Computed values

| formula | symmetry | functional | remark | formation energy [eV atom⁻¹] |
|---|---|---|---|---|
| CCl3F3Sn | C2/m | r2SCAN+D3(BJ) | - | -1.38 |
| Ni-Pd compound NiPd3 | Cmmm, no. 65 | HSE06 | - | -0.17 |
| SnGe5Se6 | P2/m, no. 10 | LDA | doubtful: it includes the strain energy of another functional's geometry | -0.29 |
| Nb-Co compound Nb2Co3 | I4/mmm, no. 139 | r2SCAN | doubtful: a missing or small moment may come from starting with too little spin, or none | 0.07 |
| Sr2ZrPbO6 | Pmma | PBEsol | - | -2.58 |
| PtIrGeSi | Pm, no. 6 | WC | doubtful: it includes the strain energy of another functional's geometry | -0.61 |
| tin nickel sulfide (SnNi4S4) | I-42m, no. 121 | LDA | doubtful: it includes the strain energy of another functional's geometry | -0.22 |
| Y2NiPdGa | Imm2 | PBEsol | - | -0.73 |
| Pt-Au compound Pt4Au3 | R3, no. 146 | PBEsol | - | 0.06 |
| La4PSe3 | I4/mmm, no. 139 | optPBE-vdW | doubtful: it includes the strain energy of another functional's geometry | -1.98 |
| Ca3HfMn2O9 | P-3m1 | r2SCAN | - | -2.95 |
| francium zinc cadmium arsenide (Fr2ZnCdAs2) | P-6m2, no. 187 | SG4 | - | -0.27 |